Calculations on (cyclopentadienyl)tris(dimethylamido)hafnium adsorbed on a full inhibitor layer of benzenethiol (bound by PhSH + OH* → C6H5S* + H2O; 4.2 per nm²), less one molecule per cell, on amorphous HfO2 surface bearing 6.7 OH groups per nm² (surface cell area 1.19 nm²) with transition-state theory on optB88-vdW//r²SCAN+rVV10 (remark: not checked against measurements; one patch of a glass that a learned potential made; with estimated vibrations) yield a Arrhenius activation energy of molecular desorption (250 °C) of 1.06 eV, a log10 of the rate constant of molecular desorption in s⁻¹ (150 °C) of 6.4, a log10 of the rate constant of molecular desorption in s⁻¹ (250 °C) of 8.9 and a log10 of the rate constant of molecular desorption in s⁻¹ (350 °C) of 10.5. Calculations on wz-GaN:Zn,Hf with 4.17% Zn and 4.17% Hf as percentages of all cation sites (fully relaxed Ga44Zn2Hf2N48 supercell, one special quasi-random structure) with r2SCAN (remark: not checked against measurements) yield a longitudinal sound speed along c at open circuit of 7.71 km/s.